PBE gives W₃TaSi₈ [I4/mmm, #139] (uniaxial ε_[001] = +3%, ε⊥ = 0) a density of states within about 0.4 eV of the Fermi level of 0.247 states/eV per atom, an energy relative to the unstrained cell of 17.43 meV/atom and a uniaxial stress, positive in tension of 12.86 GPa.
PBE gives Al₂W₃Hf₃C₄ [P3̄m1, #164] a density of states within about 0.4 eV of the Fermi level of 0.366 states/eV per atom.